When CaIn$_2$ (#227) is calculated with PBEsol, the lowest optical phonon at the zone centre (negative if imaginary) is 30.90 cm⁻¹.
We ran SevenNet-l3i5 (machine-learned potential) on Al$_3$Ti$_2$N$_3$O$_4$ (#119) and found that its lowest optical phonon at the zone centre (negative if imaginary) is -311.6 cm⁻¹.
When HfPtSi (#216) is calculated with PET-OMAD-S+D3(BJ) (machine-learned potential), the lowest optical phonon at the zone centre (negative if imaginary) is 191.5 cm⁻¹.
We ran PET-MAD-S 1.6+D3(BJ) (machine-learned potential) on Sb$_2$STe$_2$ (#160) ((0001)-plane biaxial strain: +1%, cell clamped out of plane) and found that its lowest optical phonon at the zone centre (negative if imaginary) is 48.64 cm⁻¹.
When CdMgBr2I2 (Pmm2) is calculated with PBE+D3(BJ), the lowest optical phonon at the zone centre (negative if imaginary) is 26.57 cm⁻¹, the mean electronic relative permittivity is 3.763 and the long-wavelength refractive index (mean over directions) is 1.940.
When ordered Cd$_{0.125}$Hg$_{0.25}$Zn$_{0.625}$Te (#6) is calculated with Stillinger-Weber (force field), the lowest optical phonon at the zone centre (negative if imaginary) is 33.24 cm⁻¹.
When cesium lithium chromate (#216) ((111)-plane biaxial strain: +3%, cell clamped out of plane) is calculated with PBE, the lowest optical phonon at the zone centre (negative if imaginary) is 35.71 cm⁻¹.
We ran PBEsol on Na$_2$HgSn (#216) and found that its lowest optical phonon at the zone centre (negative if imaginary) is 75.97 cm⁻¹.
When MgNiO$_2$ (#166) is calculated with r²SCAN, the lowest optical phonon at the zone centre (negative if imaginary) is 246.0 cm⁻¹.
We ran PET-OMAD-S (machine-learned potential) on Tl (P63/mmc) (+1% biaxial strain in the (0001) plane) and found that its lowest optical phonon at the zone centre (negative if imaginary) is 27.22 cm⁻¹.
When ordered Si$_{0.5}$Ge$_{0.5}$ (#186) is calculated with GFN1-xTB (tight binding), the lowest optical phonon at the zone centre (negative if imaginary) is 46.17 cm⁻¹.
When ordered In$_{0.25}$Ga$_{0.75}$Te$_{0.25}$Se$_{0.75}$ (#156) (+3% strain along [11-20], no Poisson relaxation) is calculated with PET-OMat-S+D3(BJ) (machine-learned potential), the lowest optical phonon at the zone centre (negative if imaginary) is 14.43 cm⁻¹.